We ran PBEsol on r2SCAN geometries on La migration by the vacancy mechanism in Ni2Al3 (P-3m1) (on Al's site, paired with a vacancy of Al) (remark: the same calculation in r2SCAN missed its lab check) and found that its diffusion activation energy at constant vacancy concentration is -0.28 eV.